{"formula": "SiHF3(a) → SiHF2(a) + F(a) on the Rh(111) facet", "xc": "harmonic transition-state theory on RPBE//rev-vdW-DF2", "remark": "it probably has a faster way to split; DFT didn't follow the whole path", "log10 of the site-normalized backward rate constant in s⁻¹ at unit coverages, 300 °C": 10.8, "log10 γ at 300 °C, γ = reaction probability per gas-surface collision": -15.2}